Calculated properties

formula  space group  case  functional  remark  surface energy γ [J/m²]
BaAg2HfSe4  I222  (001) surface, 8.5 Å film  r2SCAN  -  0.24
monoclinic Sr₄GaBi  C2/c, no. 15  (110) surface, 15.1 Å slab  HSE12  doubtful: it includes the strain energy of another functional's geometry  0.39
orthorhombic TiTaW₂  Imm2, no. 44  (010) surface, 6.8 Å slab  r2SCAN  -  2.89
baryte (BaSO₄)  -  (100) surface, 8.8 Å slab  vdW-DF3-opt1  doubtful: it includes the strain energy of another functional's geometry  0.75
trigonal PbGeTeO₆  P312, no. 149  (112̄0) surface, 5.1 Å slab  r2SCAN+rVV10  -  0.97
tetragonal TaNi  P4/nmm, no. 129  (001) surface, 11.5 Å slab  EAM (force field)  -  2.96
tetragonal AgInSn₂  P4/mmm, no. 123  (110) surface, 7.0 Å slab  PBEsol  -  0.47
tetragonal GdScGe  I4/mmm, no. 139  (100) surface, 6.3 Å slab  HSE06  doubtful: it includes the strain energy of another functional's geometry  1.35
rhombohedral Au₃Cu  R3̄m, no. 166  (112̄0) surface, 8.5 Å slab  PBEsol  -  1.33
orthorhombic LaFe₂PN  Cmcm, no. 63  (100) surface, 3.7 Å slab  SOGGA  doubtful: it includes the strain energy of another functional's geometry  1.89
α-Mg₂C₃  -  (001) surface, 7.4 Å slab  SCAN  doubtful: it includes the strain energy of another functional's geometry  1.16
tetragonal Sc₃RhGa₂  P4/mmm, no. 123  (110) surface, 9.3 Å slab  PBEsol  -  1.45
Fe5As  Cmmm  (010) surface, 17.8 Å film  BEEF-vdW  doubtful: it includes the strain energy of another functional's geometry  2.70
orthorhombic CaVO₃  -  (100) surface, 10.6 Å slab  LDA  doubtful: it includes the strain energy of another functional's geometry  1.61
orthorhombic TiTaMo₂  Cmcm, no. 63  (001) surface, 6.7 Å slab  WC  doubtful: it includes the strain energy of another functional's geometry  2.77
monoclinic Ti₆C₅  C2/m, no. 12  (110) surface, 4.4 Å slab  r2SCAN  -  3.04